{"formula": "amorphous gallium zinc oxide with an atomic Ga:Zn ratio of 1:1", "case": "Zn atom (bonded to 4 O at 1.91 to 2.04 Å), pristine, quenched model 6", "xc": "r2SCAN with semicore states", "remark": "such values missed their lab check; a learned potential made the glass", "C_Q(⁶⁷Zn) [MHz]": -17.1}
{"formula": "amorphous gallium zinc oxide with an atomic Ga:Zn ratio of 1:5", "case": "Zn atom (bonded to 4 O at 1.91 to 2.14 Å), pristine, quenched model 3", "xc": "r2SCAN with semicore states", "remark": "such values missed their lab check; a learned potential made the glass", "C_Q(⁶⁷Zn) [MHz]": 46.2}